DFT results

vacuum-separated HfO2 (100) slab containing 6 cation planes and constructed from the non-centrosymmetric orthorhombic structure (space group Pca2_1), polar axis c, with 2 NH3 taken up on each face per 25 Å² cell by one-shot HSE06 on r2SCAN+rVV10 orbitals and geometries (remark: not checked against measurements) → bulk energy of the parent phase with respect to monoclinic P21/c bulk 71.9 meV per cation
vacuum-separated ZrO2 (001) slab containing 8 cation planes and constructed from the non-centrosymmetric orthorhombic structure (space group Pca2_1), polar axis c, in-plane lattice relaxed, with areas as cut, bare, faces named by its polarization as cut by PBEsol on r2SCAN+rVV10 geometries (remark: not checked against measurements) → bulk energy of the parent phase with respect to monoclinic P21/c bulk 52.3 meV per cation
a free-standing (100) film of 8 cation layers cut from tetragonal (P42/nmc) Hf0.5Zr0.5O2, indexed on a 3.6 × 3.6 × 5.2 Å cell, Hf and Zr in alternate planes, with 3 H2O taken up on each face per 37 Å² cell by one-shot HSE06 on r2SCAN+rVV10 orbitals and geometries (remark: not checked against measurements) → bulk energy of the parent phase with respect to monoclinic P21/c bulk 125.5 meV per cation